DFT results

At the TASK level, MnTa2O6 (C2/m) (on the lattice of MnV2O6) shows a largest local spin magnetic moment μ_spin of 4.507 μB.
At the DFT-r2SCAN level, Tl2MnSnSe4 (I-42m) (on the lattice of Tl2MnSnTe4) (remark: doubtful: the result may have an error that comes from the set-up or the analysis) shows a largest local spin magnetic moment μ_spin of 4.537 μB.